HSE06 hybrid DFT gives B on C's site next to Sc on Si's site in 4H-SiC (P63mc) (4H polytype, charge -1, spin 1/2, on the hexagonal site of C and the quasi-cubic site of Si, about Cs symmetry, nucleus: Sc with 3 C at 2.11 to 2.15 Å and 1 B at 2.15 Å, part of the defect, 2.15 Å from the atom with the most spin) (remark: not checked against measurements) a C_Q(⁴⁵Sc) of -16.2 MHz and a quadrupolar asymmetry parameter η_Q of 0.71.

HSE06 hybrid DFT predicts that a complex of tin substituting for hafnium and scandium substituting for hafnium in baddeleyite-type hafnium oxide (charge 0, spin 1/2, about C1 symmetry, nucleus: Sc with 7 O at 2.05 to 2.34 Å, part of the defect, 2.19 Å from the atom with the most spin) (remark: not checked against measurements) has a C_Q(⁴⁵Sc) of -16.8 MHz and a quadrupolar asymmetry parameter η_Q of 0.11.